According to HSE06, monoclinic H<sub>4</sub>MnO<sub>2</sub>Cl<sub>2</sub> (No. 12) ([001] axis strained uniaxially by -3%) (remark: not the ground state) has a largest spin moment on one atom of 4.588 μB. According to r²SCAN+D3(BJ), triclinic TiSOCl<sub>6</sub> (No. 2) has a longest distance from Ti to its first shell of neighbours of 2.463 Å. At the r2SCAN level, trigonal Cd<sub>3</sub>Mg<sub>5</sub>S<sub>4</sub>Se<sub>4</sub> (No. 156) shows a mean electron effective mass of 0.23 electron masses. According to r2SCAN, monoclinic LaY<sub>5</sub>Sb<sub>6</sub> (No. 12) (sheared by +3% between the [100] and [010] axes) has a density of states within about 0.4 eV of the Fermi level of 0.123 states/eV per atom, an energy relative to the unstrained cell of 3.321 meV/atom and a shear stress of 1.152 GPa.